Calculated properties

short-circuited Ru(0001)/Hf0.5Zr0.5O2(111)/Ru(0001) capacitor with a polar Pca2_1 film, 6 cation planes thick, ordered alloy, hcp Ru strained to fit the film, abrupt single-domain model, polarization counted from cubic fluorite, with 1 O added for each outermost cation at its top interface, polarized away from the top interface by TASK on r²SCAN+rVV10 geometries (remark: not checked against measurements) → shift of the top interface's electron barrier from the stoichiometric interface's 0.98 eV
H⁻ production by DEA to gas-phase CH2(SiCl3)2 with SiCl3CHSiCl3 as the neutral fragment, parent molecule: bis(trichlorosilyl)methane by ωB97M-V//ωB97X-D3(BJ) (remark: not checked against measurements) → thermochemical threshold energy at 0 K 3.52 eV
aqueous cleavage of the Si-O bond of Si(OSi(OH)3)2(OH)-OSi(OH)3 (a cluster model of SiO2) by F⁻, explicit solvation by 3 further H2O, 1 mol dm⁻³ etchant, by an associative mechanism by ωB97M-V/SMD//B3LYP-D4 (remark: this method missed its lab check) → electronic energy of the reactant complex relative to the separated reactants -90.6 kJ/mol, electronic energy of the first transition state relative to the separated reactants (Si-F forms) -65.1 kJ/mol, electronic energy of the intermediate relative to the separated reactants (adduct) -77.4 kJ/mol, electronic energy of the second transition state relative to the separated reactants (Si-O breaks) -44.9 kJ/mol, electronic energy of the product complex relative to the separated reactants -65.8 kJ/mol
scission of surface-bound CCHCH2CHCCCH2CO into surface-bound CH2CCCHCH2CHC and CO on Ir(111) by r²SCAN+rVV10//rev-vdW-DF2 (remark: the same calculation in rev-vdW-DF2 missed its lab check) → activation barrier from the adsorbed reactant 0.86 eV